With EV93, we obtain for C6H18SSi2 [C2/c] (at 2 GPa) an average electron effective mass of 0.61 m0. Calculations on PbCdF4 [P4/mmm] (at 20 GPa) with DFT (r2SCAN) yield an average electron effective mass of 0.44 m0. Calculations on Lu₆O₆SeS₂ [P3̄1m, no. 162] with DFT (r2SCAN) yield an average electron effective mass of 0.51 m0. With DFT (r2SCAN), we obtain for gamma-TaNO ([100]–[010] shear strain: +2.25%) (remark: doubtful) an average electron effective mass of 1.20 m0. With HISS, we obtain for CH₃N₃O₂S [P1̄, no. 2] an average electron effective mass of 4.29 m0. Calculations on Sr₂SOCl₂ [C2, no. 5] with DFT (LDA) yield an average electron effective mass of 0.79 m0. Calculations on C₂H₈ZnN₂O₄Te₂ [P2₁/c, no. 14] (at 8 GPa) with HLE16 yield an average electron effective mass of 1.29 m0. Calculations on Cd₂MgF₆ [P3̄1m, no. 162] with DFT (r2SCAN) yield an average electron effective mass of 0.50 m0.